DFT results

HSE06 at r²SCAN's lattice gives B on Mg's site next to B on Mg's site in MgO (space group Fm-3m) (charge 0, C2 symmetry) (remark: the structure may be metastable in r2SCAN) a minimum B-O bond distance at the defect site of 1.493 Å and a 2nd-shortest B-O bond distance at the defect site of 1.494 Å.